Calculated properties

Task: estimate the GGA-PBE result for Zr₂CoAsP [No. 194].
Answer: highest spin magnetic moment among all atomic sites 0.480 μB

Task: estimate the GGA-PBE result for lithium manganese chloride (Li₂MnCl₄) [No. 69] (+3% biaxial strain in (001), no Poisson relaxation).
Answer: highest spin magnetic moment among all atomic sites 4.407 μB, strain energy 6.795 meV/atom and average of the two in-plane principal stresses (tension taken as positive) 1.810 GPa

Q: What does PBE+U give for a sheet of NiCl2 (-1.2% biaxial strain in its plane)?
A: The highest spin magnetic moment among all atomic sites is 1.692 μB, the strain energy is 2.064 meV/atom and the mean in-plane stress (σxx + σyy)/2 (negative in compression) is -0.782 N/m.

Q: What does GGA-PBE give for the Mn-Co-Ni compound Mn₂CoNi [No. 47] (biaxially strained by +1.2% in the (010) plane)?
A: The highest spin magnetic moment among all atomic sites is 2.648 μB, the strain energy is 1.158 meV/atom and the average of the two in-plane principal stresses (tension taken as positive) is 2.260 GPa.

Task: estimate the GGA-PBE result for G-phase Hf₆Co₁₆Ge₇.
Answer: highest spin magnetic moment among all atomic sites 0.000 μB

Q: What does r²SCAN+rVV10 give for Co2WMoO8 [P2]?
A: The highest spin magnetic moment among all atomic sites is 2.667 μB.

Q: What does PBE+U give for olivine sodium manganese orthophosphate?
A: The highest spin magnetic moment among all atomic sites is 4.650 μB.

Q: What does r²SCAN+rVV10 give for CrNbO4 [I-4m2] (+1% biaxial strain in the (110) plane, other dimensions held)?
A: The highest spin magnetic moment among all atomic sites is 2.862 μB.

Q: What does r2SCAN meta-GGA give for Ruddlesden-Popper Sr₂MnO₄ (remark: not the ground state)?
A: The highest spin magnetic moment among all atomic sites is 2.430 μB.
In the lab, it shows an ordered moment of 2.42 μB (K2NiF4 type, for Mn, along c, neutron diffraction).

Q: What does GGA-PBEsol give for Ruddlesden–Popper Sr₃Co₂O₅Cl₂ (biaxially strained by -2% in the (001) plane) (remark: doubtful)?
A: The highest spin magnetic moment among all atomic sites is 1.112 μB.

Q: What does r2SCAN meta-GGA give for BaSrNiWO₆ [No. 216] (under uniaxial strain of +1.6% in the [001] direction)?
A: The highest spin magnetic moment among all atomic sites is 1.697 μB, the strain energy is 1.618 meV/atom and the σ (uniaxial, tension positive) is 2.636 GPa.

Task: estimate the optB86b-vdW result for hafnium vanadium titanium oxide (HfVTi₂O₈) [No. 35] (biaxially strained by -0.5% in the (100) plane).
Answer: highest spin magnetic moment among all atomic sites 0.885 μB